First-principles data

| Compound | Space group | System | Theory | Remark | Result |
|---|---|---|---|---|---|
| Pd<sub>9</sub>AuSn<sub>2</sub> | No. 123 | neutral Pd vacancy (site 1 of 4), pure-element reservoirs, 24-atom supercell | PET-MAD-S 1.6 (machine-learned potential) | - | defect formation energy 1.33 eV |
| V2MoAu | P4/nmm | (001) surface, 12.3 Å film | DFT (r2SCAN) | - | surface formation energy 1.31 J/m2 |
| V<sub>7</sub>Rh | No. 139 | - | r²SCAN+rVV10 | - | DOS within ~0.4 eV of E<sub>F</sub> 0.952 states/eV per atom |
| TiCoAl<sub>4</sub>(010) | No. 38 | 9.8 Å thick layer | DFT (PBEsol) | - | surface formation energy 1.73 J/m2 |
| In<sub>2</sub>TeSe | No. 164 | ultrathin sheet, thickness 1 layer | r²SCAN+D3(BJ) | - | nearest-neighbor distance averaged over all atoms 2.742 Å; out-of-plane distance between the outermost atoms 5.434 Å; a 4.167 Å |
| BaInAuGe<sub>2</sub> | No. 107 | Sn substituting for Ge, substitution level 1/10 | HSE12s | - | DOS within ~0.4 eV of E<sub>F</sub> 0.319 states/eV per atom |
| C3S | No. 186 | neutral O vacancy (site 3 of 3), supercell of 36 atoms | hybrid DFT (HSE06) | - | calculated widest DOS gap near the Fermi level E<sub>F</sub> 3.497 eV; calculated electronic gap between occupied and empty levels 3.497 eV |
| 1T-titanium(IV) telluride | - | Zr substituting for Ti, substitution level 1/9 | HSEsol | - | DOS within ~0.4 eV of E<sub>F</sub> 0.298 states/eV per atom |
| HfZr<sub>2</sub>TaS<sub>8</sub> | No. 12 | P substituting for S (site 3 of 4), substitution level 1/16 | r²SCAN+D3(BJ) | - | substitutional energy 2.64 eV |
| SnZnSSe | No. 160 | ultrathin sheet, thickness 1 layer | DFT-LDA | doubtful | electron band mass 0.16 m₀ |
| Zr5Si3 | P-31m | Sb substituting for Si, 1 in 18 | r²SCAN+SOC | doubtful: it includes the strain energy of another functional's geometry | substitutional energy 0.33 eV |
| LaAuCuGa<sub>2</sub>(110) | No. 129 | 8.7 Å thick layer | hybrid DFT (HSE06) | - | work function 3.89 eV |